Simulation summary

DFT-r2SCAN predicts that tetragonal La4Sn2C [I4/mmm] (remark: metallic, and in good metals electrons carry most of the heat) has a B/G of 1.78, a longitudinal elastic wave velocity (v_l) of 4.01 km/s, a transverse acoustic velocity of 2.27 km/s, a Debye sound velocity v_D of 2.53 km/s, a Debye temperature of 238 K and a glass limit of κ_lat of 0.47 W/(m K).

DFT-r2SCAN predicts that K4IrO4 [C2/m] has a B/G of 1.96, a longitudinal elastic wave velocity (v_l) of 3.79 km/s, a transverse acoustic velocity of 2.09 km/s, a Debye sound velocity v_D of 2.33 km/s, a Debye temperature of 260 K and a glass limit of κ_lat of 0.62 W/(m K).

DFT-r2SCAN gives hexagonal GdRu2 [P6_3/mmc] (remark: metallic, and in good metals electrons carry most of the heat) a B/G of 5.65, a longitudinal elastic wave velocity (v_l) of 4.23 km/s, a transverse acoustic velocity of 1.60 km/s, a Debye sound velocity v_D of 1.82 km/s, a Debye temperature of 207 K and a glass limit of κ_lat of 0.60 W/(m K).

DFT-r2SCAN gives hexagonal BaAl(BO3)F2 [P-62c] a B/G of 1.83, a longitudinal elastic wave velocity (v_l) of 5.52 km/s, a transverse acoustic velocity of 3.10 km/s, a Debye sound velocity v_D of 3.45 km/s, a Debye temperature of 447 K and a glass limit of κ_lat of 1.2 W/(m K).

DFT-r2SCAN predicts that hexagonal Gd2CI [P6_3/mmc] (remark: metallic, and in good metals electrons carry most of the heat) has a B/G of 1.49, a longitudinal elastic wave velocity (v_l) of 3.98 km/s, a transverse acoustic velocity of 2.37 km/s, a Debye sound velocity v_D of 2.62 km/s, a Debye temperature of 272 K and a glass limit of κ_lat of 0.59 W/(m K).

DFT-r2SCAN predicts that orthorhombic YSc3Se4 [Cmmm] (remark: metallic, and in good metals electrons carry most of the heat) has a B/G of 2.04, a longitudinal elastic wave velocity (v_l) of 5.21 km/s, a transverse acoustic velocity of 2.84 km/s, a Debye sound velocity v_D of 3.16 km/s, a Debye temperature of 340 K and a glass limit of κ_lat of 0.79 W/(m K).

DFT-r2SCAN predicts that layered perovskite BaLa2In2O7 has a B/G of 2.41, a longitudinal elastic wave velocity (v_l) of 5.54 km/s, a transverse acoustic velocity of 2.86 km/s, a Debye sound velocity v_D of 3.21 km/s, a Debye temperature of 385 K and a glass limit of κ_lat of 1.0 W/(m K).

DFT-r2SCAN gives Nb3Ni3C [Fd-3m] (remark: metallic, and in good metals electrons carry most of the heat) a B/G of 1.99, a longitudinal elastic wave velocity (v_l) of 6.54 km/s, a transverse acoustic velocity of 3.59 km/s, a Debye sound velocity v_D of 4.00 km/s, a Debye temperature of 508 K and a glass limit of κ_lat of 1.4 W/(m K).

DFT-r2SCAN predicts that cubic CaPd2Bi [Fm-3m] (remark: metallic, and in good metals electrons carry most of the heat) has a B/G of 3.62, a longitudinal elastic wave velocity (v_l) of 3.51 km/s, a transverse acoustic velocity of 1.57 km/s, a Debye sound velocity v_D of 1.78 km/s, a Debye temperature of 194 K and a glass limit of κ_lat of 0.50 W/(m K).

DFT-r2SCAN predicts that tetragonal CeCuOS [P4/nmm] has a B/G of 2.09, a longitudinal elastic wave velocity (v_l) of 4.76 km/s, a transverse acoustic velocity of 2.57 km/s, a Debye sound velocity v_D of 2.87 km/s, a Debye temperature of 336 K and a glass limit of κ_lat of 0.85 W/(m K).

DFT-r2SCAN gives tetragonal Ba2LaCu2VO8 [P4/mmm] a B/G of 1.78, a longitudinal elastic wave velocity (v_l) of 5.99 km/s, a transverse acoustic velocity of 3.39 km/s, a Debye sound velocity v_D of 3.77 km/s, a Debye temperature of 479 K and a glass limit of κ_lat of 1.3 W/(m K).

DFT-r2SCAN predicts that hexagonal Ca2IrGa3 [P6_3/mmc] (remark: metallic, and in good metals electrons carry most of the heat) has a B/G of 1.46, a longitudinal elastic wave velocity (v_l) of 4.78 km/s, a transverse acoustic velocity of 2.86 km/s, a Debye sound velocity v_D of 3.16 km/s, a Debye temperature of 354 K and a glass limit of κ_lat of 0.82 W/(m K).

DFT-r2SCAN gives hexagonal YMgZn2 [P6_3/mmc] (remark: metallic, and in good metals electrons carry most of the heat) a B/G of 1.42, a longitudinal elastic wave velocity (v_l) of 4.99 km/s, a transverse acoustic velocity of 3.01 km/s, a Debye sound velocity v_D of 3.32 km/s, a Debye temperature of 364 K and a glass limit of κ_lat of 0.83 W/(m K).

DFT-r2SCAN gives monoclinic AgPO3 [P2_1/c] a B/G of 3.06, a longitudinal elastic wave velocity (v_l) of 3.88 km/s, a transverse acoustic velocity of 1.85 km/s, a Debye sound velocity v_D of 2.08 km/s, a Debye temperature of 263 K and a glass limit of κ_lat of 0.76 W/(m K).

DFT-r2SCAN gives ScRuAl3 [Pm-3m] (remark: metallic, and in good metals electrons carry most of the heat) a B/G of 1.63, a longitudinal elastic wave velocity (v_l) of 7.13 km/s, a transverse acoustic velocity of 4.14 km/s, a Debye sound velocity v_D of 4.59 km/s, a Debye temperature of 541 K and a glass limit of κ_lat of 1.3 W/(m K).

DFT-r2SCAN predicts that Y3Mg3Rh2Ir [P-62m] (remark: metallic, and in good metals electrons carry most of the heat) has a B/G of 2.45, a longitudinal elastic wave velocity (v_l) of 4.57 km/s, a transverse acoustic velocity of 2.35 km/s, a Debye sound velocity v_D of 2.63 km/s, a Debye temperature of 286 K and a glass limit of κ_lat of 0.69 W/(m K).